Calculated properties

HISS + one-dimensional multiphonon theory with HSE06 coupling run on CuAu-I ordered InGaAs2 in P-4m2, point defect Ag_Ga, overall spin moment 1 μB when the defect charge is -1, 0 μB when it is -2 (remark: other routes probably dominate; such values missed their lab check badly, and real capture can be far faster) finished: electron-capture cross section of the -1 charge state at 300 K, direct multiphonon process = 8.9e-21 cm²
HSE06 + one-dimensional multiphonon theory run on zinc blende GaAs in F-43m, As_Ga–H_i, total magnetization (μB): 0 for q = +1, 1 for q = 0, metastable minimum for q = +1 (remark: one charge is never the lowest (negative U); other routes probably dominate; such values missed their lab check badly, and real capture can be far faster) finished: electron-capture cross section of the +1 charge state at 300 K, direct multiphonon process = 2.3e-20 cm², electron-capture cross section of the +1 charge state at 150 K, direct multiphonon process = 1.5e-22 cm², electron-capture cross section of the +1 charge state at 450 K, direct multiphonon process = 5.9e-19 cm², electron trapping coefficient at 300 K via direct multiphonon emission, trap charge state +1 prior to capture = 1.1e-12 cm³/s, thermal activation energy of σ_n near 300 K, electron capture at q = +1 = 0.21 eV
HISS + one-dimensional multiphonon theory with HSE06 coupling run on InGaZnO4 in P2/m, Ga_Zn–O_i, ordered cations, spin moment of 1 μB in the 0 charge state and 0 μB in the -1 charge state (remark: one charge is never the lowest (negative U); other routes probably dominate; such values missed their lab check badly, and real capture can be far faster) finished: direct NMP hole capture cross section, 300 K, charge state -1 = 3.7e-17 cm²
r²SCAN + one-dimensional multiphonon theory with HSE06 coupling run on monoclinic HfO2 in P2_1/c, N_O–Vac_O, first O site 4-coordinate by Hf, mean 2.20 Å, second O site 3-coordinate by Hf, mean 2.08 Å, spin-only moments 0 μB (charge +1) and 1 μB (charge 0) (remark: the host also self-traps holes; other routes probably dominate; such values missed their lab check badly, and real capture can be far faster) finished: direct NMP hole capture cross section, 300 K, charge state 0 = 1.3e-24 cm²
HISS + one-dimensional multiphonon theory with HSE06 coupling run on HfSiO4 in I41/amd, Fe on Hf's site, net spin 7 μB at charge +1 and 6 μB at charge 0, in a metastable form at charge +1 (remark: the spin is unsure; from an extrapolated curve; near or past the s-wave limit, so it only shows fast capture; such values missed their lab check badly, and real capture can be far faster) finished: direct NMP hole capture cross section, 300 K, charge state 0 = 1.5e-14 cm²
HSE06 + one-dimensional multiphonon theory run on zinc-blende ZnSe in F-43m, vacancy of Se, net spin 1 μB at charge +1 and 0 μB at charge 0 (remark: one charge is never the lowest (negative U); one vibration describes it poorly; from an extrapolated curve; other routes probably dominate; such values missed their lab check badly, and real capture can be far faster) finished: direct NMP hole capture cross section, 300 K, charge state 0 = 1.2e-15 cm², direct NMP hole capture cross section, 150 K, charge state 0 = 9.1e-16 cm², direct NMP hole capture cross section, 450 K, charge state 0 = 1.1e-15 cm², hole capture coefficient C_p at 300 K by direct multiphonon capture, initial charge state 0 = 1.5e-08 cm³/s, activation energy of the hole capture cross section near 300 K for charge state 0 = 0.00 eV
DD-r²SCAN + one-dimensional multiphonon theory with HSE06 coupling run on β-Ga2O3 in C2/m, C on O's site next to a vacancy of O, on the O site with 3 Ga neighbours at a mean 1.91 Å and the O site with 4 Ga neighbours at a mean 2.01 Å, net spin 1 μB at charge +1 and 0 μB at charge 0, in a metastable form at charge +1 (remark: one charge is never the lowest (negative U); the host also self-traps holes; from an extrapolated curve; such values missed their lab check badly, and real capture can be far faster) finished: direct NMP hole capture cross section, 300 K, charge state 0 = 1.8e-23 cm²
HISS + one-dimensional multiphonon theory with HSE06 coupling run on alpha-Al2O3, F_O–H_i, total magnetization (μB): 1 for q = -1, 0 for q = -2, metastable minimum for q = -1 (remark: one charge is never the lowest (negative U); it has rearranged away from the named sites; such values missed their lab check badly, and real capture can be far faster) finished: electron-capture cross section of the -1 charge state at 300 K, direct multiphonon process = 1.2e-16 cm²
DD-r²SCAN + one-dimensional multiphonon theory with HSE06 coupling run on MgO in Fm-3m, point defect Hf_Mg, overall spin moment 1 μB when the defect charge is +1, 2 μB when it is 0 (remark: other routes probably dominate; such values missed their lab check badly, and real capture can be far faster) finished: electron-capture cross section of the +1 charge state at 300 K, direct multiphonon process = 1.5e-17 cm²
HSE06 + one-dimensional multiphonon theory run on 4H-SiC, F_C–Vac_C, C(k) and C(k) sites, total magnetization 1 μ_B (q = +2) and 0 μ_B (q = +1), metastable structure at q = +1 (remark: from an extrapolated curve; other routes probably dominate; such values missed their lab check badly, and real capture can be far faster) finished: electron-capture cross section of the +2 charge state at 300 K, direct multiphonon process = 4.6e-20 cm², electron-capture cross section of the +2 charge state at 150 K, direct multiphonon process = 2.9e-20 cm², electron-capture cross section of the +2 charge state at 450 K, direct multiphonon process = 1.3e-19 cm², electron trapping coefficient at 300 K via direct multiphonon emission, trap charge state +2 prior to capture = 9.1e-13 cm³/s, thermal activation energy of σ_n near 300 K, electron capture at q = +2 = 0.05 eV
HISS + one-dimensional multiphonon theory with HSE06 coupling run on sphalerite (ZnS), point defect Ag_Zn, overall spin moment 1 μB when the defect charge is 0, 0 μB when it is -1 (remark: from an extrapolated curve; other routes probably dominate; such values missed their lab check badly, and real capture can be far faster) finished: direct NMP hole capture cross section, 300 K, charge state -1 = 1.6e-15 cm²
HSE06 + one-dimensional multiphonon theory run on c-In2O3, point defect N_i, overall spin moment 0 μB when the defect charge is +3, 1 μB when it is +2 (remark: from an extrapolated curve; such values missed their lab check badly, and real capture can be far faster) finished: electron-capture cross section of the +3 charge state at 300 K, direct multiphonon process = 2.1e-14 cm², electron-capture cross section of the +3 charge state at 150 K, direct multiphonon process = 4.7e-14 cm², electron-capture cross section of the +3 charge state at 450 K, direct multiphonon process = 1.2e-14 cm², electron trapping coefficient at 300 K via direct multiphonon emission, trap charge state +3 prior to capture = 5.2e-07 cm³/s, thermal activation energy of σ_n near 300 K, electron capture at q = +3 = -0.03 eV
HISS + one-dimensional multiphonon theory with HSE06 coupling run on sinoite (Si2N2O), point defect Sb_Si, overall spin moment 0 μB when the defect charge is +1, 1 μB when it is 0 (remark: such values missed their lab check badly, and real capture can be far faster) finished: direct NMP hole capture cross section, 300 K, charge state 0 = 2.5e-21 cm²
HISS + one-dimensional multiphonon theory with HSE06 coupling run on wurtzite GaN in P6_3mc, B_Ga–Vac_N, total magnetization (μB): 1 for q = +2, 0 for q = +1, metastable minimum for q = +1 (remark: one charge is never the lowest (negative U); from an extrapolated curve; other routes probably dominate; such values missed their lab check badly, and real capture can be far faster) finished: electron-capture cross section of the +2 charge state at 300 K, direct multiphonon process = 3.4e-21 cm²
HISS + one-dimensional multiphonon theory with HSE06 coupling run on zinc blende AlAs in F-43m, point defect Vac_As, overall spin moment 0 μB when the defect charge is +3, 1 μB when it is +2 (remark: one charge is never the lowest (negative U); other routes probably dominate; such values missed their lab check badly, and real capture can be far faster) finished: direct NMP hole capture cross section, 300 K, charge state +2 = 1.1e-21 cm²
HISS + one-dimensional multiphonon theory with HSE06 coupling run on w-AlN, Zn_Al–Vac_N, overall spin moment 1 μB when the defect charge is +1, 0 μB when it is 0 (remark: depends on where the coupling is taken; such values missed their lab check badly, and real capture can be far faster) finished: direct NMP hole capture cross section, 300 K, charge state 0 = 1.7e-17 cm²
HSE06 + one-dimensional multiphonon theory run on diamond-cubic Ge, P_Ge–Sb_Ge, overall spin moment 0 μB when the defect charge is +2, 1 μB when it is +1 (remark: one charge is never the lowest (negative U); the pair isn't bound at some charges; from an extrapolated curve; near or past the s-wave limit, so it only shows fast capture; such values missed their lab check badly, and real capture can be far faster) finished: electron-capture cross section of the +2 charge state at 300 K, direct multiphonon process = 3e-13 cm², electron-capture cross section of the +2 charge state at 150 K, direct multiphonon process = 2.9e-13 cm², electron-capture cross section of the +2 charge state at 450 K, direct multiphonon process = 2.7e-13 cm², electron trapping coefficient at 300 K via direct multiphonon emission, trap charge state +2 prior to capture = 7.6e-06 cm³/s, thermal activation energy of σ_n near 300 K, electron capture at q = +2 = 0.00 eV
r²SCAN + one-dimensional multiphonon theory with HSE06 coupling run on cubic Y2O3 in Ia-3, point defect Fe_Y, Y site with O coordination number 6 and average bond distance 2.28 Å, supercell moment 3 μB for charge +2, 4 μB for charge +1 (remark: a lower electronic state was found; the carrier changes its orbital on the way; the host also self-traps holes; such values missed their lab check badly, and real capture can be far faster) finished: direct NMP hole capture cross section, 300 K, charge state +1 = 2e-20 cm²
HSE06 + one-dimensional multiphonon theory run on diamond cubic Si in Fd-3m, B on Si's site next to Te on Si's site, net spin 0 μB at charge +1 and 1 μB at charge 0 (remark: depends on the cell's size; other routes probably dominate; such values missed their lab check badly, and real capture can be far faster) finished: electron-capture cross section of the +1 charge state at 300 K, direct multiphonon process = 2.2e-14 cm², electron-capture cross section of the +1 charge state at 150 K, direct multiphonon process = 3.4e-14 cm², electron-capture cross section of the +1 charge state at 450 K, direct multiphonon process = 1.9e-14 cm², electron trapping coefficient at 300 K via direct multiphonon emission, trap charge state +1 prior to capture = 4.6e-07 cm³/s, thermal activation energy of σ_n near 300 K, electron capture at q = +1 = -0.01 eV
r²SCAN + one-dimensional multiphonon theory with HSE06 coupling run on cubic InP in F-43m, point defect As_In, overall spin moment 1 μB when the defect charge is +1, 0 μB when it is 0 (remark: such values missed their lab check badly, and real capture can be far faster) finished: electron-capture cross section of the +1 charge state at 300 K, direct multiphonon process = 4.3e-14 cm²
HSE06 + one-dimensional multiphonon theory run on quartz-type GeO2, point defect N_O, overall spin moment 2 μB when the defect charge is +1, 1 μB when it is 0 (remark: the same atoms are lower as another defect; from an extrapolated curve; other routes probably dominate; depends on where the coupling is taken; such values missed their lab check badly, and real capture can be far faster) finished: electron-capture cross section of the +1 charge state at 300 K, direct multiphonon process = 4.1e-22 cm², electron-capture cross section of the +1 charge state at 150 K, direct multiphonon process = 3.6e-24 cm², electron-capture cross section of the +1 charge state at 450 K, direct multiphonon process = 2.1e-20 cm², electron trapping coefficient at 300 K via direct multiphonon emission, trap charge state +1 prior to capture = 7.5e-15 cm³/s, thermal activation energy of σ_n near 300 K, electron capture at q = +1 = 0.23 eV
DD-r²SCAN + one-dimensional multiphonon theory with HSE06 coupling run on beta-Si3N4, O_i–O_i, overall spin moment 1 μB when the defect charge is -1, 0 μB when it is -2 (remark: from an extrapolated curve; other routes probably dominate; such values missed their lab check badly, and real capture can be far faster) finished: direct NMP hole capture cross section, 300 K, charge state -2 = 2.5e-17 cm²
HSE06 + one-dimensional multiphonon theory run on BN in F-43m, B on N's site, net spin 0 μB at charge +2 and 1 μB at charge +1 (remark: the spin is unsure; such values missed their lab check badly, and real capture can be far faster) finished: direct NMP hole capture cross section, 300 K, charge state +1 = 2.7e-18 cm², direct NMP hole capture cross section, 150 K, charge state +1 = 3.1e-19 cm², direct NMP hole capture cross section, 450 K, charge state +1 = 7.3e-18 cm², hole capture coefficient C_p at 300 K by direct multiphonon capture, initial charge state +1 = 3.1e-11 cm³/s, activation energy of the hole capture cross section near 300 K for charge state +1 = 0.07 eV
DD-r²SCAN + one-dimensional multiphonon theory with HSE06 coupling run on zinc-blende GaP in F-43m, Pt on Ga's site, net spin 1 μB at charge 0 and 0 μB at charge -1 (remark: the spin is unsure; a lower electronic state was found; from an extrapolated curve; other routes probably dominate; such values missed their lab check badly, and real capture can be far faster) finished: direct NMP hole capture cross section, 300 K, charge state -1 = 9.9e-22 cm²
r²SCAN + one-dimensional multiphonon theory with HSE06 coupling run on anatase TiO2 in I4_1/amd, point defect Mg_Ti, overall spin moment 1 μB when the defect charge is +1, 0 μB when it is 0 (remark: the same atoms are lower as another defect; the host also self-traps holes; from an extrapolated curve; such values missed their lab check badly, and real capture can be far faster) finished: direct NMP hole capture cross section, 300 K, charge state 0 = 2.9e-17 cm²
r²SCAN + one-dimensional multiphonon theory with HSE06 coupling run on m-ZrO2, point defect N_i, overall spin moment 1 μB when the defect charge is -2, 0 μB when it is -3 (remark: one charge is never the lowest (negative U); the carrier changes its orbital on the way; the host also self-traps holes; from an extrapolated curve; other routes probably dominate; such values missed their lab check badly, and real capture can be far faster) finished: direct NMP hole capture cross section, 300 K, charge state -3 = 3.5e-15 cm²
HSE06 + one-dimensional multiphonon theory run on hexagonal La2O3 in P-3m1, Sr on La's site, net spin 2 μB at charge +1 and 1 μB at charge 0 (remark: the same atoms are lower as another defect; the host also self-traps holes; from an extrapolated curve; such values missed their lab check badly, and real capture can be far faster) finished: direct NMP hole capture cross section, 300 K, charge state 0 = 1.6e-16 cm², direct NMP hole capture cross section, 150 K, charge state 0 = 4e-17 cm², direct NMP hole capture cross section, 450 K, charge state 0 = 2.8e-16 cm², hole capture coefficient C_p at 300 K by direct multiphonon capture, initial charge state 0 = 1.2e-09 cm³/s, activation energy of the hole capture cross section near 300 K for charge state 0 = 0.04 eV
DD-r²SCAN + one-dimensional multiphonon theory with HSE06 coupling run on wurtzite ZnO in P6_3mc, point defect Pt_Zn, total magnetization (μB): 0 for q = 0, 1 for q = -1, metastable minimum for q = 0 (remark: a lower electronic state was found; such values missed their lab check badly, and real capture can be far faster) finished: electron-capture cross section of the 0 charge state at 300 K, direct multiphonon process = 6.1e-14 cm²